First-principles data

Within HSE, a hydrogen–hydrogen defect pair (H_i–H_i) in monoclinic HfO2 [P2_1/c, no. 14] (spin-polarized, total moment 0 μB at charge state 0 and 1 μB at charge state -1) (remark: one charge is never the lowest (negative U); such values missed their lab check) is found to have a relaxation energy (charge 0, from the geometry of charge -1) of 1.54 eV.